ordered Sn0.375Ge0.625S (Cm, #8), Cm atomic arrangement with 38% mixed pairs / MACE-MPA-0 (machine-learned potential) / energy relative to the Cm ordering with 25% unlike pairs 1.006 meV per atom